Calculated properties

monoclinic Nb2ScYO8 (space group P2) / DFT (PBEsol) / conduction-band effective mass 2.13 m0
rhombohedral Tl3AsS3 (space group R3m) / RPBE / conduction-band effective mass 0.34 m0
monoclinic Ga6TeSe3S2 (space group Cm) / DFT-LDA / conduction-band effective mass 0.12 m0
rhombohedral ZrNCl (space group R-3m) / r2SCAN+rVV10 / conduction-band effective mass 0.81 m0
trigonal Zn3Hg5CdMg3S12 (space group P31m) / DFT-LDA / conduction-band effective mass 0.11 m0
orthorhombic ordered Sb2S1.5Se1.5 (space group Pmn21), nanosheet, 1 ML / DFT-LDA / conduction-band effective mass 0.23 m0
rhombohedral BaAlBTiO6 (space group R3) / DFT (PBEsol) / conduction-band effective mass 1.97 m0
hexagonal ordered GaSe0.5S0.5 (space group P63mc), nanosheet, number of layers: 3 / DFT-LDA / conduction-band effective mass 0.17 m0
ScInO3 (space group R-3) / RPBE / conduction-band effective mass 0.48 m0
rhombohedral GaAlInYO6 (space group R3) / DFT (PBE) / conduction-band effective mass 0.33 m0
2H-CdI2, nanosheet, number of layers: 4 / PBE+D3(BJ) / conduction-band effective mass 0.47 m0
Al5Sb3PAs (space group P1) / DFT (PBE) (remark: doubtful) / conduction-band effective mass 0.34 m0
rhombohedral AlYO3 (space group R32) / DFT (PBE) / conduction-band effective mass 0.48 m0
orthorhombic ordered W0.5Mo0.5Se2 (space group Pmma), nanosheet, number of layers: 2 / rev-vdW-DF2 (remark: doubtful) / conduction-band effective mass 0.70 m0
monoclinic AlGa5SbP5 (space group Cm) / DFT (PBE) (remark: doubtful: the gap is so narrow that the bands may be inverted) / conduction-band effective mass 0.09 m0
monoclinic Ga5InTe5Se (space group Cm) / DFT-LDA / conduction-band effective mass 0.15 m0
tetragonal ScYP2O8 (space group I-4m2) / TPSS / conduction-band effective mass 3.19 m0
Mg3Cd3TeS5 (space group P31m) / DFT (PBE) / conduction-band effective mass 0.18 m0
orthorhombic Ga4AgCuLi2S8 (space group Amm2) / DFT (PBEsol) / conduction-band effective mass 0.21 m0
Ge2SSe (space group Pm) / rev-vdW-DF2 / conduction-band effective mass 0.26 m0
Li3AlGa2O6 (space group C2/m) / DFT (PBEsol) / conduction-band effective mass 0.45 m0
monoclinic Al4GaInN6 (space group Cm) / DFT (PBEsol) / conduction-band effective mass 0.25 m0
orthorhombic HfInCuO4 (space group Imma) / vdW-DF-cx / conduction-band effective mass 0.62 m0
cubic Ti3ZrSr4O12 (space group Im-3m) / DFT (PBE) / conduction-band effective mass 0.61 m0
orthorhombic GeS (space group Pnma), sheet, 1 layer / DFT-LDA / conduction-band effective mass 0.27 m0
monoclinic Li2N2S3O3 (space group C2) / DFT-LDA (remark: doubtful: the gap is so narrow that the bands may be inverted) / conduction-band effective mass 1.15 m0
In2SeS (space group R3m), sheet, 4 layers / rVV10 / conduction-band effective mass 0.16 m0
1T-HfSe2 (space group P-3m1), nanosheet, 1 ML / rev-vdW-DF2 / conduction-band effective mass 0.30 m0
tetragonal TlCsClI (space group P4mm) / r2SCAN+D3(BJ) / conduction-band effective mass 0.39 m0
CdMnBr4, sheet / DFT (PBEsol) / conduction-band effective mass 0.67 m0
PtSeTe, nanosheet / GLLB-SC / conduction-band effective mass 0.92 m0
Fe4Sb3AsS4 (space group P1) / r2SCAN meta-GGA / conduction-band effective mass 0.98 m0